Calculated properties

r2SCAN gives ReZr14Te12 in I4/m a lattice constant a of 10.80 Å and a lattice constant c of 11.59 Å.
r2SCAN gives Sc substituting for Ta in TaO2 in I41/a (1 in 8) a lattice constant a of 9.667 Å, a lattice constant c of 6.030 Å, a mean distance from the doped site to its 6 nearest neighbours of 2.116 Å and a change in volume per atom of 0.738 %.